Calculated properties

a calculation of effective masses (r2SCAN on HSE06's structure, without spin-orbit coupling) predicts that double perovskite Ba2YTaO6 (Fm-3m, No. 225) has a lowest hole effective mass in any crystal direction of 2.21 m₀, a hole effective mass in the heaviest direction of 2.21 m₀, an energy separation between the highest and second-highest valence bands at the VBM k-point of 0.00 eV, a minimum CB to CB+1 separation ΔE_min around the CBM of 0.00 eV and a minimum VB1–VB2 splitting over states near the VBM of 0.00 eV.

a calculation of effective masses (r2SCAN on HSE06's structure, without spin-orbit coupling) predicts that Li2ZnO2 (P4_2/nmc, No. 137) has a lowest hole effective mass in any crystal direction of 2.29 m₀, a hole effective mass in the heaviest direction of 2.37 m₀, an energy separation between the highest and second-highest valence bands at the VBM k-point of 0.00 eV, a minimum CB to CB+1 separation ΔE_min around the CBM of 1.48 eV and a minimum VB1–VB2 splitting over states near the VBM of 0.00 eV.

a calculation of effective masses (r2SCAN on HSE06's structure, without spin-orbit coupling) predicts that K2ZnO2 (Ibam, No. 72) has a lowest hole effective mass in any crystal direction of 3.15 m₀, a hole effective mass in the heaviest direction of 11.66 m₀, an energy separation between the highest and second-highest valence bands at the VBM k-point of 0.24 eV, a minimum CB to CB+1 separation ΔE_min around the CBM of 3.29 eV and a minimum VB1–VB2 splitting over states near the VBM of 0.13 eV.

a calculation of effective masses (r2SCAN on HSE06+D3's structure, without spin-orbit coupling) gives Bi2S2IBr (P2/c, No. 13) a lowest hole effective mass in any crystal direction of 0.45 m₀, a hole effective mass in the heaviest direction of 1.77 m₀, an energy separation between the highest and second-highest valence bands at the VBM k-point of 0.17 eV, a minimum CB to CB+1 separation ΔE_min around the CBM of 0.00 eV and a minimum VB1–VB2 splitting over states near the VBM of 0.14 eV.

a calculation of effective masses (r2SCAN on HSE06's structure, without spin-orbit coupling) gives GaAlO3 (R-3) a lowest hole effective mass in any crystal direction of 1.97 m₀, a hole effective mass in the heaviest direction of 2.39 m₀, an energy separation between the highest and second-highest valence bands at the VBM k-point of 0.16 eV, a minimum CB to CB+1 separation ΔE_min around the CBM of 2.81 eV and a minimum VB1–VB2 splitting over states near the VBM of 0.01 eV.

a calculation of effective masses (r2SCAN on HSE06's structure, without spin-orbit coupling) predicts that CuAlAsI (Pmm2, No. 25) has a lowest hole effective mass in any crystal direction of 0.22 m₀, a hole effective mass in the heaviest direction of 11 m₀, an energy separation between the highest and second-highest valence bands at the VBM k-point of 0.20 eV, a minimum CB to CB+1 separation ΔE_min around the CBM of 1.89 eV, a minimum VB1–VB2 splitting over states near the VBM of 0.13 eV and a mean m* of the heavier charge carrier (r²SCAN) of 0.59 m₀.

a calculation of effective masses (r2SCAN on HSE06+D3's structure, without spin-orbit coupling) predicts that LuTeI (Pmmn, No. 59) has a lowest hole effective mass in any crystal direction of 0.23 m₀, an energy separation between the highest and second-highest valence bands at the VBM k-point of 0.27 eV, a minimum CB to CB+1 separation ΔE_min around the CBM of 0.00 eV and a minimum VB1–VB2 splitting over states near the VBM of 0.18 eV.

a calculation of effective masses (r2SCAN on HSE06's structure, without spin-orbit coupling) predicts that SrGeTeO6 (P312, No. 149) has a lowest hole effective mass in any crystal direction of 6.20 m₀, a hole effective mass in the heaviest direction of 9.63 m₀, an energy separation between the highest and second-highest valence bands at the VBM k-point of 0.29 eV, a min[E_CB2(k) − E_CB1(k)] for k near the CBM (r2SCAN) of 2.82 eV and a minimum VB1–VB2 splitting over states near the VBM of 0.04 eV.

a calculation of effective masses (r2SCAN on HSE06's structure, without spin-orbit coupling) predicts that MgZnO2 (P-6m2) has a lowest hole effective mass in any crystal direction of 0.47 m₀, a hole effective mass in the heaviest direction of 2.87 m₀, an energy separation between the highest and second-highest valence bands at the VBM k-point of 1.57 eV, a minimum CB to CB+1 separation ΔE_min around the CBM of 5.00 eV and a minimum VB1–VB2 splitting over states near the VBM of 1.50 eV.

a calculation of effective masses (r2SCAN on HSE06's structure, without spin-orbit coupling) predicts that SrZn2As2 (P-3m1, No. 164) has a lowest hole effective mass in any crystal direction of 0.28 m₀, a hole effective mass in the heaviest direction of 0.63 m₀, an energy separation between the highest and second-highest valence bands at the VBM k-point of 0.00 eV, a minimum CB to CB+1 separation ΔE_min around the CBM of 0.56 eV, a minimum VB1–VB2 splitting over states near the VBM of 0.00 eV and a mean m* of the heavier charge carrier (r²SCAN) of 0.34 m₀.

a calculation of effective masses (r2SCAN on HSE06's structure, without spin-orbit coupling) predicts that Ac2PtO2 (I4/mmm, No. 139) has a lowest hole effective mass in any crystal direction of 0.64 m₀, an energy separation between the highest and second-highest valence bands at the VBM k-point of 0.12 eV, a minimum CB to CB+1 separation ΔE_min around the CBM of 1.84 eV, a minimum VB1–VB2 splitting over states near the VBM of 0.08 eV and a mean m* of the heavier charge carrier (r²SCAN) of 0.95 m₀.

a calculation of effective masses (r2SCAN on HSE06's structure, without spin-orbit coupling) predicts that Al2GeSiS2 (P2_1/m, No. 11) has a lowest hole effective mass in any crystal direction of 0.16 m₀, an energy separation between the highest and second-highest valence bands at the VBM k-point of 0.07 eV, a minimum CB to CB+1 separation ΔE_min around the CBM of 0.00 eV, a minimum VB1–VB2 splitting over states near the VBM of 0.04 eV, a splitting between the spin-up and spin-down conduction band minima of 0.00 eV and a splitting between the spin-up and spin-down valence band maxima of 0.00 eV.